First-principles data

Ba3Dy4O9 (P3, no. 143) was studied in r2SCAN meta-GGA (remark: 4f moments left out), where its net spin moment equals 0.00 μB per atom.